HSE06 gives Lu₂O₃(101̄1) [R3̄c, #167] (9.2 Å film) a mean distance to the closest neighbouring atom of 2.110 angstrom, a height difference between the highest and lowest nuclei in the film of 8.554 angstrom and a minimum distance between any two atoms of 2.039 angstrom.
r2SCAN predicts that a V_Ge⁰ center (next to 3 Co, 2 Ge and 6 Pd) in PdCoGe [P6̄2m, #189] (27-atom cell) (remark: not the ground state) has an electronic DOS in a window of about ±0.4 eV centered on the Fermi energy of 0.452 states/eV per atom, a degree of spin polarisation around EF of -47.81 % and a largest local spin magnetic moment μ_spin of 1.877 Bohr magnetons.
PET-OMat-S+D3(BJ) (machine-learned potential) predicts that SnPt3S4Se4 [P-3m1] (remark: doubtful: it relaxed to a cell whose proportions differ from the given one's by over 8%) has an elastic constant C44 of 30.13 GPa and a ν_VRH of 0.235.
r2SCAN+SOC predicts that CaRuGa₂(100) [Pnma, #62] (3.7 Å film) has an electronic DOS in a window of about ±0.2 eV centered on the Fermi energy of 0.755 states/eV per atom.
HSE06 predicts that Ni₂Cu₇ [P6̄2m, #189] has an electronic DOS in a window of about ±0.4 eV centered on the Fermi energy of 0.321 states/eV per atom.
rev-vdW-DF2 predicts that Cr2Ga2Se5S [Cm] has a ΔHf of -0.56 eV atom⁻¹.
PBEsol gives a v_V⁰ center in KAg₂VO₄ [I4̄2m, #121] (32-atom cell) a total spin magnetic moment of the cell of 3 Bohr magnetons and a largest local spin magnetic moment μ_spin of 0.458 Bohr magnetons.
r2SCAN gives Rh₂Cu₅ [C2/c, #15] a volume per atom of 12.3 A^3/atom.
r2SCAN predicts that Nb₃Rh(110) [Fm3̄m, #225] (4.5 Å film) has an E_surf of 2.24 J m⁻².
BEEF-vdW gives Cd₃ZnSTeSe₂ [Amm2, #38] an aggregate shear-wave velocity VS of 1.662 km/s and a Debye characteristic temperature from elastic data of 180.1 K.
PBEsol gives a V_Pb⁰ center (site 1 of 2) in Pb₂CdSSe₂ [Imm2, #44] (30-atom cell, from the pure elements) a formation energy E_f of 1.89 eV.
r2SCAN gives a Fe_Al center (6-fold site) in sillimanite (Al₂SiO₅) [Pnma, #62] (1 in 8) a total spin magnetic moment of the cell of 5 Bohr magnetons and a largest local spin magnetic moment μ_spin of 4.082 Bohr magnetons.